formula; symmetry; functional; result
CdMgNp₂O₈; Cmmm, no. 65; r2SCAN+U; "electric field gradient Vzz at Mg 0.59 ×10²¹ V/m²; EFG asymmetry parameter η at the Mg site 0.87; Mg quadrupolar coupling magnitude 2.84 MHz; highest-frequency Mg NQR line 0.768 MHz; electric field gradient Vzz at Cd -8.73 ×10²¹ V/m²; EFG asymmetry parameter η at the Cd site 0.91"
AgBaF₆Mg; C2/m, no. 12; DFT-r2SCAN; "energy above the convex hull 45 meV atom⁻¹; E_coh 4.40 eV per atom; ρ_calc 4.77 g/cm³"